r²SCAN+rVV10 gives B1 MgO with 6 substitutional Be on the Mg sublattice per 16-formula-unit supercell (one SQS supercell relaxed to zero stress, P1 symmetry) (remark: not checked against measurements; the rock-salt cell is probably only metastable; the rock-salt cell is far from its ideal form) a Be character of the CBM of 0.13.